First-principles data

PbHgCs<sub>2</sub>F<sub>6</sub> [P4/mmm], m/n superlattice, m = 1, n = 1 by SevenNet-l3i5 (machine-learned potential) => VRH shear modulus G 16.66 GPa, Young's modulus (Voigt–Reuss–Hill average) 44.58 GPa, VRH Poisson's ratio 0.338, polycrystalline longitudinal elastic wave velocity v<sub>l</sub> 3.386 km s⁻¹, transverse acoustic velocity v<sub>T</sub> in polycrystalline form 1.675 km s⁻¹, Debye temperature derived from elastic moduli 199.7 K